Compound & Symmetry & System & Method & Remark & Result \\
\hline
ordered GeS0.375Se0.375Te0.25 & Cm & ultrathin sheet, 1L nanosheet & rVV10 & - & formation energy -0.19 eV per atom \\
ordered NbAs0.375P0.625 & Amm2 & neutral Nb-site vacancy (V_Nb) (site 6 of 6), 32-atom simulation cell, with respect to the elemental phases & LAK & doubtful: it includes the strain energy of another functional's geometry & formation energy 4.01 eV \\
HfGa2MgO6 & R3 & Li atom occupying a Mg lattice site (Li_Mg), 1 out of 4 & optPBE-vdW & - & computed widest gap near the Fermi level 3.724 eV; computed gap between filled and empty levels 0.000 eV \\
Gd2Ge2O7 & P1 & neutral Gd vacancy (site 1 of 4), 44-atom cell & DFT-PBEsol & - & mean outward shift of the defect site's first shell of neighbours 0.157 Å; largest shift of a host atom 0.574 Å \\
Ru2MnAs & P4/mmm & neutral As on the Ru site (As_Ru), simulation box of 32 atoms & r2SCAN+rVV10 & - & density of states within about 0.4 eV of the Fermi level 0.534 states/eV per atom; spin polarisation near the Fermi level 54.93 %; net spin moment of the cell 30.88 μB; largest spin moment on one atom 3.676 μB \\
Sr6GeO8 & Fm-3m & In atom occupying a Sr lattice site (In_Sr), doped with 8.33% indium & CAM-B3LYP & doubtful & net spin moment of the cell 0.000 μB; largest spin moment on one atom 0.000 μB \\
Mg8Ga & I4/mmm & - & MS-PBEl & doubtful: it includes the strain energy of another functional's geometry & formation energy -0.02 eV per atom \\
PdHfSi & P21/m & neutral Hf-site vacancy (V_Hf) (next to 5 Hf, 5 Pd and 5 Si), 36-atom simulation cell, with respect to the elemental phases & MACE-MPA-0 (machine-learned potential) & - & formation energy 3.27 eV \\